VZrN2 in P4/mmm, on the lattice of ZrNbN2
functional: DFT-PBEsol
N(E) within ~0.2 eV of EF: 0.780 states/eV per atom

Cu4LiPAs2 in P4/mmm
functional: DFT-PBE
N(E) within ~0.2 eV of EF: 0.509 states/eV per atom